Simulation summary

Formula, Case, Method, Remark, net Hf GPC at 400 °C [atoms/nm²], net Si GPC at 400 °C [atoms/nm²]
"thermal ALD of HfSi on Si-terminated HfSi(210) (axes b < c < a) from HfF4, then SiH3CH3", "doses: 10 Pa for 2 s then 100 Pa for 10 s, with 5 s purges", a mean-field microkinetic model on r2SCAN+rVV10//rev-vdW-DF2 (worse than guessing on published processes), "this model missed its lab check; saturation is unsure, as dense layers rebuild the surface; no growth of HfSi, with solid SiC favoured; that may be false, as this functional puts deposition too far uphill", 0.00, 0.00